Q: What does DFT-HSE06 give for Al8Ga2P4Sb5As (space group No. 5)?
A: The As–neighbour distance averaged over the 4 closest atoms is 2.470 Å and the Sb–neighbour distance averaged over the 4 closest atoms is 2.618 Å.

Task: estimate the DFT-r2SCAN result for Al4Ga8AsPSb10 (space group No. 8).
Answer: As–neighbour distance averaged over the 4 closest atoms 2.565 Å and P–neighbour distance averaged over the 4 closest atoms 2.494 Å

Task: estimate the DFT-HSE06 result for Al3Ga2PSb2As2 (space group No. 5).
Answer: As–neighbour distance averaged over the 4 closest atoms 2.464 Å and Sb–neighbour distance averaged over the 4 closest atoms 2.629 Å

Q: What does DFT-HSE06 give for Al4GaInAs6 (space group No. 8)?
A: The As–neighbour distance averaged over the 4 closest atoms is 2.489 Å.

Q: What does DFT-PBEsol give for Al10Ga2As7PSb4 (space group No. 8)?
A: The As–neighbour distance averaged over the 4 closest atoms is 2.491 Å and the P–neighbour distance averaged over the 4 closest atoms is 2.431 Å.

Task: estimate the DFT-r2SCAN result for Ir4LaCaAsP3 (space group No. 44).
Answer: As–neighbour distance averaged over the 4 closest atoms 2.521 Å

Q: What does DFT-r2SCAN give for In4GaAsPSb3 (space group No. 6)?
A: The As–neighbour distance averaged over the 4 closest atoms is 2.686 Å and the P–neighbour distance averaged over the 4 closest atoms is 2.617 Å.